* orthorhombic FeCoAl$_{12}$ (Amm2), neutral vacancy on the Al sublattice (next to 9 Al and 2 Co), simulation box of 28 atoms: TM density of states within about 0.4 eV of the Fermi level 0.334 states/eV per atom
* orthorhombic W$_{3}$NbMo$_{2}$Pt$_{2}$ (I2$_{1}$2$_{1}$2$_{1}$): PET-OMAD-S (machine-learned potential) volume 16 Å³/atom
* CoGe2 (C2/m), (100) surface, 7.2 Å film: PET-OMat-S (machine-learned potential) surface energy 1.0 J/m2
* RbCdGeAs2 (P-1), (001) surface, 12.2 Å film: hybrid DFT (HSE06) mean distance to the nearest neighbour 2.681 Å, distance between the film's outermost nuclei 12.19 Å, shortest distance between two atoms 2.312 Å